Simulation summary

crystal, space group, case, method, remark, result
ZrS2, -, "(001) film, about 13 Å thick, with Se for the outermost S", PBEsol, -, work function 5.50 eV
CuZn₃Ga, Cmcm, -, r²SCAN+rVV10, -, volume 14.1 A^3/atom
Zr₅Cu₃, P4/mmm, "neutral O interstitial (Oᵢ), 32-atom cell, Zr-rich growth conditions", HSE06, doubtful: it includes the strain energy of another functional's geometry, formation enthalpy -4.40 eV
RhPd8, I4/mmm, "(110) surface, 11.6 Å film", r²SCAN+SOC, -, D(E) averaged from about 0.2 eV below to about 0.2 eV above E_F 2.029 states/eV per atom
Ag₂CuAl₂, Imm2, "(0 1 0) slab, film 7.5 angstroms in thickness", r²SCAN+SOC, -, D(E) averaged from about 0.2 eV below to about 0.2 eV above E_F 0.409 states/eV per atom
Co₅Ni₂Ga, Amm2, "neutral Co antisite on the Ni site (Co_Ni) (site 1 of 2), supercell size: 32 atoms, reference: pure elements", WC, doubtful: it includes the strain energy of another functional's geometry, formation enthalpy 0.18 eV
TaZn₇, Fm3̄m, "In on the Zn site (In_Zn) (next to 12 Zn), sublattice concentration 1/28", r²SCAN+SOC, -, substitution energy 0.31 eV
Y2ZnSn, P21/m, "(010) surface, 8.4 Å film", PBEsol, -, D(E) averaged from about 0.2 eV below to about 0.2 eV above E_F 0.995 states/eV per atom
Cr₂Ga₂Se₃S₃, Cm, -, PBEsol, -, maximum atom-resolved spin moment 2.756 Bohr magnetons
BaAgSbSe₃, P2₁/m, -, MACE-MPA-0 (machine-learned potential), -, shear modulus (VRH average) 15.16 GPa; Hill-averaged Young's modulus 39.02 GPa; Poisson's ratio (Hill) 0.287; isotropic aggregate V_P 2.986 km/s; polycrystalline shear wave velocity 1.632 km/s; Debye temperature (elastic) 175.7 K
Ruddlesden–Popper Sr₃Ti₂O₇, I4/mmm, "Sb on the Ti site (Sb_Ti), sublattice concentration 1/8", r2SCAN, -, lattice constant a 3.922 angstrom; cell length c 20.36 angstrom; mean dopant–neighbour distance over the 6 closest atoms 1.961 angstrom; relative change in mean atomic volume 1.119 %
Mn₃Co, I4/mmm, -, LDA, -, calculated bandgap energy 0.00 eV
Rb₂KV₃Cl₁₈, Imm2, -, HSE06, doubtful: it includes the strain energy of another functional's geometry, "energy of mixing ΔE_mix (reference states: KVCl₆ and RbVCl₆, both in space group F4̄3m) 0.198 meV/atom"
InGa₃AlSb₅, P1, "neutral Sb vacancy (V_Sb) (next to 2 Ga and 2 In), 30-atom host supercell", PBEsol, -, average nearest-neighbor outward relaxation at the defect site -0.317 angstrom; largest atomic shift in the host crystal 1.056 angstrom
TiMoS₃Te, P3m1, "Bi on the Mo site (Bi_Mo) (next to 6 S), sublattice concentration 1/6", r²SCAN+D3(BJ), -, substitution energy 3.74 eV
CaYZn10, Pmmm, -, PBEsol, -, D(E) averaged from about 0.4 eV below to about 0.4 eV above E_F 0.322 states/eV per atom